Task: estimate the r²SCAN+SOC result for a Nb dopant on a Hf site in TiHfGe in P4/nmm, no. 129 (substituted fraction x = 1/8).
Answer: density of electronic states g(E) within roughly 0.4 eV on either side of the Fermi level 0.706 states/eV per atom

Q: What does PET-OMAD-S+D3(BJ) (machine-learned potential) give for a sheet of Sn3O4 in P21/c (2 layers)?
A: The cleaving energy is 0.66 J m-2.